DFT results

* monoclinic ZrO₂(-111), hydroxylated (4.5 bridging OH per nm²), reaction O-H* + MoCl5 → O-MoCl4* + HCl, surface cell area 1.33 nm², p = 10 Pa: transition-state theory on r2SCAN+rVV10 (remark: this method missed its lab check on sticking probabilities; a lower path may exist; with estimated vibrations) log10 of the reverse rate constant in s⁻¹ (250 °C) 1.1, log10 of the reaction probability per collision (250 °C) 0.0